Computed values

With r²SCAN+rVV10, we obtain for C$_{10}$H$_{11}$NO$_{2}$ (P-1) an elastic constant (C44) of 7.9 GPa, an elastic constant (C55) of 11.7 GPa, an elastic constant (C66) of 12.3 GPa, an elastic constant (C14) of 0.9 GPa, an elastic constant (C15) of -1.6 GPa and an elastic constant (C16) of 7.0 GPa.

With DFT-r2SCAN, we obtain for Y$_{3}$Co$_{2}$Cu (P4/mmm) a net magnetic moment of 0.00 μB per atom.

Calculations on V$_{3}$Pd$_{2}$ (I4/mmm) with DFT-r2SCAN yield a largest spin moment within a sphere of 1.14 μB.

Calculations on Pd$_{8}$SbP$_{2}$ (C2/m) with DFT-r2SCAN yield a nearest neighbours (Pd–P) of 2.29 Å and a nearest neighbours (Pd–Sb) of 2.69 Å.

With DFT-r2SCAN, we obtain for Sc$_{6}$RuGe$_{2}$ (P-62m) a states at the Fermi level per eV per atom of its element (Sc 3d) of 0.65, a states at the Fermi level per eV per atom of its element (Ru 4d) of 0.15, a states at the Fermi level per eV per atom of its element (Ge 4s) of 0.008 and a states at the Fermi level per eV per atom of its element (Ge 4p) of 0.087.

With DFT-r2SCAN, we obtain for Pb2(PO4)I (P21/c) an elastic constant (C11) of 33.1 GPa, an elastic constant (C12) of 15.2 GPa, an elastic constant (C13) of 16.0 GPa, an elastic constant (C22) of 67.7 GPa, an elastic constant (C23) of 34.1 GPa and an elastic constant (C33) of 43.4 GPa.

With DFT-r2SCAN, we obtain for Nb4SnC2Sb (P-6m2) (remark: metallic, and in good metals electrons carry most of the heat) a bulk over shear modulus of 2.07, a longitudinal sound speed of 5.84 km/s, a transverse sound speed of 3.16 km/s, a mean sound speed of 3.53 km/s, a Debye temperature of 418 K and a minimum lattice thermal conductivity of 1.1 W/(m K).

Calculations on Ca$_{4}$CoSn$_{8}$ (Pmm2) with DFT-r2SCAN yield a mean Bader charge (Ca) of 1.34 e, a mean Bader charge (Co) of -0.64 e and a mean Bader charge (Sn) of -0.59 e.

Calculations on CaLa2Zn4Si4 (Immm) with DFT-r2SCAN yield an electrons per atom (filled shells, La 5d) of 2.6, a band centre from the Fermi level (filled shells, La 5d) of -2.53 eV, an electrons per atom (filled shells, La 4f) of 0.2, a band centre from the Fermi level (filled shells, La 4f) of -1.95 eV, an electrons per atom (filled shells, Zn 3d) of 9.9 and a band centre from the Fermi level (filled shells, Zn 3d) of -7.86 eV.

Calculations on YZnGa (Imm2) with DFT-r2SCAN yield a nearest neighbours (Zn–Ga) of 2.51 Å and a nearest neighbours (Y–Zn) of 3.10 Å.

Calculations on Ag$_{5}$SeO$_{6}$ (C2/m) with DFT-r2SCAN yield a resistivity times mean free path along worst axis of 277 ×10⁻¹⁶ Ω m².

With DFT-r2SCAN, we obtain for ScZr$_{2}$Co$_{9}$ (R-3m) a states at the Fermi level per eV per atom of its element (Sc 3d) of 0.60, a states at the Fermi level per eV per atom of its element (Zr 4d) of 0.62 and a states at the Fermi level per eV per atom of its element (Co 3d) of 0.97.